{"compound": "gaseous CF3COOH", "system": "name: trifluoroacetic acid", "method": "ωB97X-D3(BJ)", "least positive Hirshfeld charge on one F atom [e]": -0.07, "most positive Hirshfeld charge on one F atom [e]": -0.06, "least positive Hirshfeld charge on one C atom [e]": 0.18, "most positive Hirshfeld charge on one C atom [e]": 0.21, "Hirshfeld charge on the OH group [e]": 0.06, "Hirshfeld charge on the O atom that bears no H [e]": -0.25}
{"compound": "gaseous CF3CHF⁺", "system": "singlet, cation of: 1,2,2,2-tetrafluoroethyl radical", "method": "ωB97X-D3(BJ)", "least positive Hirshfeld charge on one F atom [e]": 0.00, "most positive Hirshfeld charge on one F atom [e]": 0.17, "Hirshfeld charge on the CH group [e]": 0.56, "Hirshfeld charge on the C atom that bears no H [e]": 0.27}
{"compound": "gaseous CF3CF2CH3⁻", "system": "doublet, much stretched, anion of: 1,1,1,2,2-pentafluoropropane", "method": "ωB97X-D3(BJ)", "remark": "the ion is at best metastable", "least positive Hirshfeld charge on one F atom [e]": -0.59, "most positive Hirshfeld charge on one F atom [e]": -0.10, "lowest Hirshfeld spin population on one F atom": 0.01, "highest Hirshfeld spin population on one F atom": 0.20}
{"compound": "gaseous C3F6⁺", "system": "doublet, cation of: hexafluoropropene", "method": "ωB97X-D3(BJ)", "least positive Hirshfeld charge on one F atom [e]": -0.02, "most positive Hirshfeld charge on one F atom [e]": 0.10, "least positive Hirshfeld charge on one C atom [e]": 0.17, "most positive Hirshfeld charge on one C atom [e]": 0.34, "lowest Hirshfeld spin population on one F atom": 0.00, "highest Hirshfeld spin population on one F atom": 0.14}